DFT results

1. p(2×2)-reconstructed Si(100) (initially bare, buckled dimers) after an uptake of 13.5 F atoms nm⁻², one impact of a neutral 25 eV Ar atom, incident along the normal, aimed at a point 0.1 Å from the highest Si atom, on a line that passes 1.30 Å from F 0.8 Å above the top and 1.50 Å from F 0.6 Å above the top, slab at 0 K, depths below the host's highest atom, negative above it: r²SCAN molecular dynamics (remark: one trajectory, not a mean) ΔPE at 1.2 fs -0.03 eV, ΔPE at 7.1 fs 0.15 eV, ΔPE at 13.1 fs 1.83 eV, ΔPE at 19.6 fs 8.07 eV, ΔPE at 24.7 fs 12.99 eV, ΔPE at 36.4 fs 12.75 eV
2. W(100) without adsorbates, one impact of a neutral 8 eV He atom, incidence: normal, impact parameters: 0.77 Å (first-layer W) and 1.23 Å (W, 1.5 Å deep), slab temperature: 0 K, depth origin: topmost host atom, positive downward: r²SCAN molecular dynamics (remark: one trajectory, not a mean) ΔPE at 0.7 fs 0.03 eV, ΔPE at 4 fs 0.12 eV, ΔPE at 7.3 fs 0.32 eV, ΔPE at 10.8 fs 1.21 eV, ΔPE at 14.6 fs 6.01 eV, ΔPE at 16 fs 4.40 eV